zinc-blende GaP (F-43m), Si on Ga's site next to Si on Ga's site, charge +1, spin 1/2, about C2v symmetry, nucleus: P with 2 Si at 2.30 to 2.31 Å and 2 Ga at 2.42 Å, 2.3 Å from the atom with the most spin | HSE06 (remark: the isotropic part lacks core polarization) | A_iso(³¹P): 749 MHz | anisotropic part of the ³¹P hyperfine tensor, (A∥ − a_iso)/2: -21.8 MHz
beta-trisilicon tetranitride (No. 176), germanium–phosphorus complex (Ge_Si–P_Si), charge 0, spin 1/2, about C1 symmetry, nucleus: P with 4 N at 1.57 to 1.67 Å, part of the defect, 3.07 Å from the atom with the most spin | DD-PBE0 on HSE06 geometries (remark: this charge is never the stable one; the isotropic part lacks core polarization) | A_iso(³¹P): 159 MHz | anisotropic part of the ³¹P hyperfine tensor, (A∥ − a_iso)/2: 18.0 MHz
indium monophosphide (InP), boron–hydrogen complex (B_In–H_i), charge 0, spin 1/2, about C3v symmetry, nucleus: P with 4 In at 2.55 to 2.56 Å, 4.02 Å from the atom with the most spin, mean of 3 alike | PBEsol on HSE06 geometries (remark: this charge is never the stable one; the isotropic part lacks core polarization; in a test radical the isotropic part was over 25% off the all-electron value) | A_iso(³¹P): 37.3 MHz | anisotropic part of the ³¹P hyperfine tensor, (A∥ − a_iso)/2: 8.21 MHz